Calculated properties

Calculations on Sn on Hf's site next to interstitial O in monoclinic HfO2 (P21/c) (charge -2) with r2SCAN (remark: such values missed their lab check) yield an initial-state O 1s binding-energy shift from the perfect crystal (one atom 3.7 Å from the defect's centre, the higher in value of 2 sorts there) of -0.33 eV and an initial-state O 1s binding-energy shift from the perfect crystal (one atom 4.2 Å from the defect's centre) of -0.68 eV.

Calculations on a vacancy of Si in α-quartz SiO2 (P3221) (charge -4) with r2SCAN (remark: such values missed their lab check; an unsure alignment) yield an initial-state O 1s binding-energy shift from the perfect crystal (one atom 1.3 Å from the defect's centre) of -2.97 eV, an initial-state O 1s binding-energy shift from the perfect crystal (one atom 1.9 Å from the defect's centre) of -2.95 eV, an initial-state O 1s binding-energy shift from the perfect crystal (one atom 2.4 Å from the defect's centre) of -4.13 eV, an initial-state O 1s binding-energy shift from the perfect crystal (one atom 2.7 Å from the defect's centre) of -6.18 eV, an initial-state O 1s binding-energy shift from the perfect crystal (one atom 3.0 Å from the defect's centre) of -2.66 eV and an initial-state O 1s binding-energy shift from the perfect crystal (one atom 3.2 Å from the defect's centre) of -2.53 eV.

With r2SCAN, we obtain for a Cl–F defect pair (Cl(O)–F(O)) in α-Al2O3 (charge 0) (remark: such values missed their lab check) an initial-state O 1s binding-energy shift from the perfect crystal (one atom 3.3 Å from the defect's centre, the higher in value of 2 sorts there) of -0.03 eV, an initial-state O 1s binding-energy shift from the perfect crystal (one atom 3.6 Å from the defect's centre, the lower in value of 2 sorts there) of -0.54 eV, an initial-state O 1s binding-energy shift from the perfect crystal (one atom 3.6 Å from the defect's centre, the higher in value of 2 sorts there) of 0.21 eV and an initial-state O 1s binding-energy shift from the perfect crystal (one atom 5.5 Å from the defect's centre) of 0.38 eV.